Calculated properties

HSE06@PBE gives Sr₂GaTaO₆ in I4/m, #87 a calculated electronic band gap of 5.91 eV.

r²SCAN gives Ti₂Nb₃VN₆ in Cm, #8 (-3% isotropic strain within the (001) plane) a density of electronic states g(E) within roughly 0.4 eV on either side of the Fermi level of 0.407 states/eV per atom.

LAK gives BaCrSb₂ in I4/mmm, #139 (at 4 GPa) a magnetization M of 0.00 μB per atom.

r²SCAN predicts that CoAuIn₂Al₂ in R3̄m, #166 has a density of electronic states g(E) within roughly 0.2 eV on either side of the Fermi level of 0.490 states/eV per atom.

PBEsol predicts that CaTl₂Si₂ in P4mm, #99 (+1% isotropic strain within the (110) plane) has a strain perpendicular to the (110) plane of -0.593 %.

r²SCAN gives MgNi2Ti2O8 in Cmce a magnetization M of 0.15 μB per atom.

r²SCAN+D3(BJ) gives Zr₃SnO₈ in Immm, #71 a cell volume per atom of 12.6 Å3/atom.

PBE gives VNb2TaO8 in P2/m (+2% uniaxial strain along [100]) a uniaxial normal stress (compression negative) of 2.816 GPa.

Experimentally, MgSc2S4 (Fd-3m) has a = 10.63 Å (spinel). PBEsol gives MgSc₂S₄ thiospinel a lattice parameter a of 10.58 Å, a density of 2.717 g/cm3 and a mean nearest-neighbour (NN) spacing of 2.474 Å.

GW (G₀W₀@PBEsol) gives TiGeO4 in Cmmm a calculated minimum direct band gap of 2.954 eV.

HSE06 predicts that a two-dimensional (2D) nanosheet of C (uniaxial ΔL/L_0 = +2% along the in-plane direction orthogonal to a shortest lattice vector) has a calculated electronic band gap of 0.00 eV.

optB86b-vdW gives TiNi₂In in Fm3̄m, #225 ((001) in-plane biaxial strain of +1.5%, no out-of-plane cell relaxation) a calculated electronic band gap of 0.00 eV.

PET-OMat-S (machine-learned potential) gives AgNiPBr in R3m, #160 a ΔH_f of -0.10 eV per atom.

r²SCAN predicts that HCrO2 in Cmcm has a largest atomic spin magnetic moment of 2.903 Bohr magnetons.

GW (G₀W₀@PBE) predicts that KBiTe₂ in R3̄m, #166 (+1.6% isotropic strain within the (0001) plane) has a calculated minimum direct band gap of 1.694 eV.

PW91 predicts that SrVO2Se in P4/mmm (on the lattice of SrNbO2Se) (remark: doubtful) has a spin polarisation near the Fermi level of 98.50 % and a largest atomic spin magnetic moment of 1.061 Bohr magnetons.

PBEsol predicts that RuPt₂Ni in P4/mmm, #123 (-1.2% [110] uniaxial strain) has a mean ε_trans of 0.331 %.

WC predicts that Cs2CuSbBr6 in P4/mmm (remark: doubtful) has a density of electronic states g(E) within roughly 0.2 eV on either side of the Fermi level of 0.181 states/eV per atom.

MACE-MPA-0 (machine-learned potential) gives Cd₄MnTe₅ in Imm2, #44 (remark: without LO-TO splitting) a highest-frequency Γ mode without LO–TO splitting of 171 cm⁻¹.

HSE06 predicts that aktashite (Cu₆Hg₃As₄S₁₂) (uniaxial [0001] strain of +1.5%, laterally clamped) has a calculated minimum direct band gap of 1.126 eV.

PBEsol gives AlBP2 in P3m1 (remark: without LO-TO splitting) a highest-frequency Γ mode without LO–TO splitting of 694 cm⁻¹.

PBE gives Ge₃C₂ in Cm, #8 (+1.5% isotropic strain within the (001) plane) a lattice parameter a of 19.75 Å, a b-axis lattice constant of 3.128 Å, a cell parameter along the c axis of 4.817 Å, a density of 5.570 g/cm3, a mean nearest-neighbour (NN) spacing of 1.956 Å and a shortest center-to-vertex distance in the C coordination polyhedron of 1.499 Å.

PBEsol predicts that Hf₂VCN₂ in I4mm, #107 (remark: not the ground state) has a density of electronic states g(E) within roughly 0.2 eV on either side of the Fermi level of 0.538 states/eV per atom, a spin polarisation near the Fermi level of 19.08 %, a largest atomic spin magnetic moment of 0.421 Bohr magnetons, a directionally averaged bare plasma frequency of 5.007 eV, a Drude plasma frequency for light polarized in the basal plane of 5.733 eV and a c-axis Drude plasma frequency of 3.080 eV.

LDA predicts that As₂FeAlS₆ in R3m, #160 has a magnetization M of 0.24 μB per atom.